| crystal | case | method | remark | mean ΔE_rxn from zero up to this coverage [eV] | coverage-averaged reaction energy, 2.6 nm⁻² → this coverage [eV] |
|---|---|---|---|---|---|
| Si(111):H (one H per top Si atom) after 5.2 nm⁻² of the H is displaced by F | reaction H(surface) + HF(g) → F(surface) + H2(g), simulation cell with a 1.15 nm² cross-section parallel to the surface | RPBE//r2SCAN+rVV10 | r2SCAN+rVV10 missed its lab check on metals | -0.81 | -0.79 |